Task: estimate the DFT (r2SCAN) result for an In atom (bonded to 6 O; 3.92 Å from the defect) at an O vacancy (charge 0; the missing O was bonded to 2 In, 1 Ga and 1 Zn; nearest metals Zn at 1.7 Å, Ga at 2.0 Å, In at 2.4 Å, In at 2.6 Å and Ga at 3.2 Å) in amorphous 4:1:1 indium-gallium-zinc oxide (remark: not checked against measurements; a learned potential made the glass; with the core hole its sign may differ).
Answer: In 1s BE shift (initial state only) vs. mean In BE of the defect-free film -0.45 eV and In 1s BE shift (initial state only, same atom, defective minus pristine) -0.30 eV

Task: estimate the DFT (r2SCAN) result for an In atom (bonded to 6 O; 3.40 Å from the defect) at an O vacancy (charge 0; the missing O was bonded to 2 In and 1 Ga; nearest metals Ga at 1.5 Å, In at 1.9 Å, In at 2.4 Å, In at 3.2 Å and Ga at 3.3 Å) in indium gallium oxide (amorphous, 2 In per 1 Ga) (remark: not checked against measurements; a learned potential made the glass; with the core hole its sign may differ).
Answer: In 1s BE shift (initial state only) vs. mean In BE of the defect-free film 0.32 eV and In 1s BE shift (initial state only, same atom, defective minus pristine) 0.02 eV

Task: estimate the DFT (r2SCAN) result for an In atom (bonded to 6 O; 3.73 Å from the defect) at an O vacancy holding two H (charge 0; as two H on metals; the missing O was bonded to 3 In and 1 Ga; nearest metals In at 2.1 Å, Ga at 2.2 Å, In at 2.4 Å, In at 2.4 Å and Ga at 3.7 Å) in amorphous 3:2:1 indium-gallium-zinc oxide (remark: not checked against measurements; a learned potential made the glass; with the core hole its sign may differ).
Answer: In 1s BE shift (initial state only) vs. mean In BE of the defect-free film -0.26 eV and In 1s BE shift (initial state only, same atom, defective minus pristine) -0.09 eV

Task: estimate the DFT (r2SCAN) result for an In atom (bonded to 5 O; to 6 O without the defect; 2.76 Å from the defect) at an O vacancy (charge +2; the missing O was bonded to 4 In; nearest metals In at 2.2 Å, In at 2.4 Å, In at 2.5 Å, In at 2.8 Å and Zn at 3.3 Å) in amorphous 3:1:1 indium-gallium-zinc oxide (remark: not checked against measurements; a learned potential made the glass; includes a lasting rearrangement of the glass; without the cell's charged background, about 0.2 eV higher per unit of positive charge; with the core hole its sign may differ).
Answer: In 1s BE shift (initial state only) vs. mean In BE of the defect-free film 0.31 eV and In 1s BE shift (initial state only, same atom, defective minus pristine) 0.13 eV

Task: estimate the DFT (r2SCAN) result for an In atom (bonded to 5 O; to 4 O without the defect; 3.76 Å from the defect) at an O vacancy holding one H (charge -1; as H on metal; the missing O was bonded to 4 In; nearest metals In at 1.8 Å, In at 1.9 Å, In at 2.1 Å, In at 2.8 Å and Ga at 3.7 Å) in amorphous 5:1:3 indium-gallium-zinc oxide (remark: not checked against measurements; a learned potential made the glass; it may ionize in a larger cell; metals trap two of the electrons, and in HSE06 such forms are almost never as stable as charge +1; without the cell's charged background, about 0.2 eV higher per unit of positive charge; with the core hole its sign may differ).
Answer: In 1s BE shift (initial state only) vs. mean In BE of the defect-free film -0.05 eV and In 1s BE shift (initial state only, same atom, defective minus pristine) -0.14 eV